First-principles data

The reaction AcOH → C2H3O2* + H* (by C-H scission; AcOH = acetic acid) on bare W(110) slab (1.13 nm² cell, gas at 10 Pa) was studied in transition-state theory on rev-vdW-DF2//r²SCAN+rVV10 (remark: this method missed its lab check on sticking probabilities; assumes that the H is carried off; the adsorbed molecule has a nearly broken bond), where its log10 of the site-normalised net rate (s⁻¹) at 150 °C, parallel reactions not considered equals 4.0, its log10 of the site-normalised net rate (s⁻¹) at 250 °C, parallel reactions not considered equals 4.5, its log10 of the site-normalised net rate (s⁻¹) at 350 °C, parallel reactions not considered equals 4.4 and its log10 of the site-normalised net rate (s⁻¹) at 450 °C, parallel reactions not considered equals 4.4.
Within transition-state theory on r²SCAN+rVV10, the reaction RuO4 → RuO4* (between the inhibitors) at a full inhibitor layer of butanethiol (bound by BuSH → C4H9S* + ½ H2; 5.7 per nm²) on bare Ru(0001) slab (1.57 nm² cell, gas at 10 Pa) (remark: not checked against measurements; each molecule is taken to wait as the bound ion; from a constrained structure, not a true saddle; the adsorbed precursor is ionized, so this holds only at about one per cell; the inhibitors move aside, over an unknown barrier; the top may be a constrained point on the way into the layer; with estimated vibrations) is found to have a log10 of the site-normalised net rate (s⁻¹) at 150 °C, parallel reactions not considered of -5.0, a log10 of the site-normalised net rate (s⁻¹) at 250 °C, parallel reactions not considered of -2.3 and a log10 of the site-normalised net rate (s⁻¹) at 350 °C, parallel reactions not considered of -1.7.
The reaction [C3H8Si]H* + RuO4 → [C3H8Si]ORuO2(OH)* at a full inhibitor layer of (dimethylamino)trimethylsilane (bound by SiMe3(NMe2) + H* → SiC3H9* + C2H7N; 2.8 per nm²), less one molecule per cell, on amorphous SiO2 with 4.1 OH per nm² (1.45 nm² cell, gas at 10 Pa) was studied in transition-state theory on HSE06-D3(BJ)//r²SCAN+rVV10 (remark: not checked against measurements; one patch of a glass that a learned potential made; the slab has a lower form; with estimated vibrations), where its log10 of the site-normalised net rate (s⁻¹) at 150 °C, parallel reactions not considered equals -9.1, its log10 of the site-normalised net rate (s⁻¹) at 250 °C, parallel reactions not considered equals -7.3 and its log10 of the site-normalised net rate (s⁻¹) at 350 °C, parallel reactions not considered equals -6.1.
Within transition-state theory on HSE06-D3(BJ)//r²SCAN+rVV10, the reaction MoCl5 → MoCl4* + Cl* at a full inhibitor layer of benzenethiol (bound by PhSH + OH* → C6H5S* + H2O; 2.7 per nm²), less one molecule per cell, on OH-terminated amorphous Al2O3 (7.2 OH nm⁻²) (1.11 nm² cell, gas at 10 Pa) (remark: not checked against measurements; its electronic state is in doubt; one patch of a glass that a learned potential made; the product can fall back, so it assumes a further step that takes 1 s; the slab has a lower form; with estimated vibrations) is found to have a log10 of the site-normalised net rate (s⁻¹) at 250 °C, parallel reactions not considered of -3.5, a log10 of the site-normalised net rate (s⁻¹) at 400 °C, parallel reactions not considered of -4.5 and a log10 of the site-normalised net rate (s⁻¹) at 550 °C, parallel reactions not considered of -6.2.
The reaction RuCpEt(CO)2 → Ru(C5H5)Et(CO)* + CO (RuCpEt(CO)2 = dicarbonyl(cyclopentadienyl)(ethyl)ruthenium) at a full inhibitor layer of acetylacetone (enol) (bound by Hacac + NH2* → C5H7O2* + NH3; 3.4 per nm²) on a-Si3N4 slab terminated by NH2 (4.3 nm⁻²) and NH (4.3 nm⁻²) (1.16 nm² cell, gas at 10 Pa) was studied in transition-state theory on r²SCAN+rVV10 (remark: not checked against measurements; a structure isn't fully relaxed; from a constrained structure, not a true saddle; its edge-sharing tetrahedra may be unusually reactive; one patch of a glass that a learned potential made; the final products' energy is unknown; the slab has a lower form; with estimated vibrations), where its log10 of the site-normalised net rate (s⁻¹) at 150 °C, parallel reactions not considered equals -83.3, its log10 of the site-normalised net rate (s⁻¹) at 250 °C, parallel reactions not considered equals -67.5 and its log10 of the site-normalised net rate (s⁻¹) at 350 °C, parallel reactions not considered equals -56.7.
The reaction O-H* + HfCl4 → O-HfCl3* + HCl at a full inhibitor layer of CF3COOH (bound by CF3COOH + OH* → C2O2F3* + H2O; 4.2 per nm²), less one molecule per cell, on amorphous HfO2 with 6.7 OH per nm² (1.19 nm² cell, gas at 10 Pa) was studied in transition-state theory on HSE06-D3(BJ)//r²SCAN+rVV10 (remark: not checked against measurements; from a constrained structure, not a true saddle; one patch of a glass that a learned potential made; the products lie above the transition state; with estimated vibrations), where its log10 of the site-normalised net rate (s⁻¹) at 150 °C, parallel reactions not considered equals -2.4, its log10 of the site-normalised net rate (s⁻¹) at 250 °C, parallel reactions not considered equals -1.6 and its log10 of the site-normalised net rate (s⁻¹) at 350 °C, parallel reactions not considered equals -1.3.
Within transition-state theory on r²SCAN+rVV10, the reaction Mo(PhEt)2 → Mo(PhEt)* + PhEt* (Mo(PhEt)2 = bis(ethylbenzene)molybdenum) on clean TiN (100) facet (1.16 nm² cell, gas at 10 Pa) (remark: this method missed its lab check on sticking probabilities; a by-product's leaving isn't counted; a structure isn't fully relaxed; crowded by its periodic images; from a constrained structure, not a true saddle; with estimated vibrations) is found to have a log10 of the site-normalised net rate (s⁻¹) at 150 °C, parallel reactions not considered of -1.5, a log10 of the site-normalised net rate (s⁻¹) at 250 °C, parallel reactions not considered of -1.2, a log10 of the site-normalised net rate (s⁻¹) at 350 °C, parallel reactions not considered of -1.3 and a log10 of the site-normalised net rate (s⁻¹) at 450 °C, parallel reactions not considered of -1.3.